Computed values

r2SCAN meta-GGA run on In2Ga3As2Sb3 in Imm2, orthorhombic finished: cell parameter a = 4.326 Å, lattice constant b = 4.328 Å, cell length c = 30.68 Å, D_calc = 5.515 g/cm^3, average nearest-neighbor distance ⟨d_NN⟩ = 2.617 Å
DFT-LDA run on MnIn12 in Im-3, at 1 GPa finished: computed energy gap = 0.0 eV
optB88-vdW run on Co2NiPtAl4 in Pmm2, orthorhombic finished: DOS within ~0.2 eV of E_F = 0.522 states/eV per atom, spin polarisation in the vicinity of the Fermi level = 2.47 %, maximum atom-resolved spin moment = 0.510 μB
DFT (PBEsol) run on CsRbCd2Bi2 in P4mm, tetragonal, lattice fixed to that of CsRbMg2Bi2 finished: computed energy gap = 0.0 eV
HSE06 hybrid DFT run on hexagonal GST-147 finished: computed energy gap = 0.5 eV; vs expt.: GeSb4Te7 (amorphous): optical gap 0.5 eV (film, optical transmission)
r²SCAN+SOC run on RhInCu2 in Pmm2, orthorhombic finished: formation energy from the elements = 0.0 eV per atom
MACE-MPA-0 (machine-learned potential) run on Ca2RuCoSn4 in Amm2 (remark: without LO-TO splitting) finished: highest-frequency Γ mode without LO–TO splitting = 188 cm^-1
PET-OMAD-S (machine-learned potential) run on RbBrCl2 in R-3m finished: lowest q = 0 optical phonon frequency ν_opt (minus sign if imaginary) = 52.32 cm^-1
SevenNet-0 (machine-learned potential) run on FeNi3Cu4 in I4/mmm, tetragonal, at p = 15 GPa finished: cell volume per atom = 11 A^3/atom
SevenNet-0 (machine-learned potential) run on LaNiO3 in R-3c, rhombohedral, +1.2% uniaxial strain parallel to [1-100] finished: E_strain = 0.505 meV per atom, uniaxial stress (tension positive) = 1.353 GPa
LAK run on In4N2PSb in Amm2 finished: DOS within ~0.2 eV of E_F = 0.131 states/eV per atom
DFT (PBEsol) run on AlB4N5 in I-4 finished: directionally averaged hole effective mass (harmonic mean) = 0.596 m0, VRH shear modulus G = 268.6 GPa, aggregate Young's modulus Y (VRH) = 635.0 GPa, elastic modulus C11 = 646.5 GPa, elastic modulus C12 = 145.8 GPa